Formula & Symmetry & System & Method & Remark & Result \\
\hline
ordered Mo$_{0.75}$W$_{0.25}$O$_{3}$ & Im$\bar{3}$m, #229 & - & DFT-PBE & - & ΔH$_{f}$ -1.92 eV atom⁻¹ \\
molybdenum chromium silicide (MoCr$_{2}$Si$_{6}$) & C222, #21 & (001) surface, 6.4 Å thick film & DFT (LDA) & doubtful & E$_{vac}$ − E$_{F}$ 4.61 eV \\
magnesium oxide (MgO) & - & slab cut parallel to the (10$\bar{1}$0) plane, t ≈ 14 Å, outermost Mg atoms replaced with Cd & HSE06@PBE & - & calculated band-gap energy 2.89 eV \\
PtCuSn$_{2}$ intermetallic & P$\bar{3}$m1, #164 & (10$\bar{1}$0) surface, 3.5 Å thick film & PET-OMAD-S (machine-learned potential) & - & E$_{surf}$ 0.94 J/m^2 \\
ordered Pt$_{2}$Si$_{0.75}$Ge$_{0.25}$ & P4/mmm, #123 & - & PET-OMAD-S (machine-learned potential) & - & bulk modulus B$_{0}$ 211 GPa \\
BiSbS$_{3}$ & Cm, #8 & - & PBE+D3(BJ) & - & unit-cell parameter a 14.30 Å; unit cell dimension b 3.845 Å; unit-cell edge length c 8.826 Å; calculated density 5.859 g/cm3; mean NN distance 2.579 Å; ∠(a, c) of the conventional cell 94.16 deg \\
bulk Janus 3R-MoSSe & - & - & PBE+D3(BJ) & - & ΔH$_{f}$ -0.84 eV atom⁻¹ \\
Sb2Te3 & - & sheet & PBE+D3 & - & electron affinity (EA) 4.28 eV \\